First-principles data

PBE0-D3(BJ) run on gas-phase reaction Co(acac)(cod) → Co(cod) + acac, acac: acetylacetonato, cod: 1,5-cyclooctadiene (remark: a ground state's spin is unsure) finished: smallest Co-O interatomic distance to the leaving ligand in the reactant = 1.951 Å, longest Co-O bond length to the leaving ligand in the reactant = 1.996 Å, sum of Wiberg-Mayer bond orders to the leaving ligand = 0.49, q_Bader(leaving ligand) in the reactant = -0.76 e, electronic dissociation energy to unrelaxed fragments = 528 kJ/mol